Calculated properties

chalcopyrite ZnGeSb2 [I-42d, No. 122]
functional: HSE06+SOC
undoped conductivity over relaxation time (a, 300 K): 0.00011 ×10¹⁸ per Ω m s
undoped conductivity over relaxation time (a, 600 K): 0.041 ×10¹⁸ per Ω m s
undoped conductivity over relaxation time (a, 900 K): 0.41 ×10¹⁸ per Ω m s
undoped conductivity over relaxation time (c, 300 K): 0.00011 ×10¹⁸ per Ω m s
undoped conductivity over relaxation time (c, 600 K): 0.041 ×10¹⁸ per Ω m s
undoped conductivity over relaxation time (c, 900 K): 0.41 ×10¹⁸ per Ω m s